DFT results

formula & space group & system & method & remark & result \\
\hline
In$_{2}$Te$_{2}$BrI & No. 8 & - & rVV10 & without LO-TO splitting & highest phonon wavenumber at q = 0 (without LO–TO splitting) 205 cm⁻¹ \\
SiC$_{3}$O$_{8}$ & No. 5 & - & r2SCAN & doubtful & hole eff. mass (directional harmonic avg.) 2.802 m₀ \\
AuBPAs & No. 25 & - & MS-PBEl & - & formation energy per atom -0.08 eV/atom \\
Mn2FeSi & P4/mmm & - & vdW-DF-cx & - & total magnetic moment per atom 0.75 Bohr magnetons per atom \\
Bi2O2Se & I4/mmm & - & PBEsol & - & max. Γ phonon freq. (computed cell) 497.6 cm⁻¹ \\
Ir$_{2}$PdAl$_{3}$ & No. 123 & - & PBEsol & - & in-plane ρ$_{0}$ × λ (⊥ c) 20.16 10⁻¹⁶ Ω m²; c-axis resistivity scaling figure of merit (ρ$_{0λ}$) 13.29 10⁻¹⁶ Ω m²; Hill-averaged Poisson ratio 0.293; longitudinal sound speed in the polycrystalline material 5.506 km/s; transverse wave speed c$_{T}$ in a polycrystalline solid 2.980 km/s; θ$_{D}$ from elastic constants 414.3 K \\
RbLiHfF6 & P312 & - & PBEsol & - & wavenumber of the lowest-lying optical phonon at the Brillouin zone centre (negative if imaginary) 60.55 cm⁻¹; direction-averaged optical dielectric constant 1.999; orientationally averaged refractive index in the long-wavelength limit 1.414; birefringence (n$_{e}$ − n$_{o}$) -0.018 \\
BaRuPb$_{2}$O$_{6}$ & No. 148 & lattice fixed to that of CaRuPb$_{2}$O$_{6}$ & revTPSS & - & D(E) averaged from about 0.2 eV below to about 0.2 eV above E$_{F}$ 0.315 states/eV per atom; spin polarization ratio near the Fermi energy 2.81 %; maximum local spin moment 0.992 Bohr magnetons \\
Mo$_{2}$SSe$_{2}$Te & No. 160 & (0001) in-plane biaxial strain of -1.2% & r2SCAN+D3(BJ) & - & E(ε) − E(0) 4.201 meV per atom; ⟨σ$_{∥}$⟩ (tension positive) -2.744 GPa \\
MgZn$_{5}$Se$_{6}$ & No. 156 & - & r2SCAN & - & formation energy per atom -0.94 eV/atom \\
YSO & No. 64 & - & PBEsol & - & formation energy per atom -2.73 eV/atom \\
Ca$_{3}$GeN$_{3}$ & No. 148 & - & optB88-vdW & - & formation energy per atom -1.25 eV/atom \\